Simulation summary

compound	system	theory	remark	result
reaction Mo(CH2CHCH2)Cp(CO)2* → MoCp(CO)2* + CH2CHCH2* on Mo(321) precovered with 6.6 CO per nm²	in-plane cell area 1.67 nm²	RPBE//rev-vdW-DF2	the barrier may be far too high, as the path may not begin at the reactant's lowest pose; any barrier to entering the layer is left out; the saddle is mainly another motion than the bond's breaking	transition-state level on the energy profile, with the gas-phase reactant as zero -0.02 eV
reaction Ru(Me-amd)2(CO)2* → Ru(Me-amd)(CO)2* + Me-amd* on Ru(10-15) precovered with 5.9 NH per nm²	1.69 nm² cell, Me-amd: N,N'-dimethylacetamidinate	RPBE//rev-vdW-DF2	the layer rearranges into a higher form than its reference, and a lower one may exist; the search may have missed a lower arrangement of the layer	transition-state level on the energy profile, with the gas-phase reactant as zero 1.39 eV; change in transition-state energy from the clean surface, with both energies relative to the gas 3.23 eV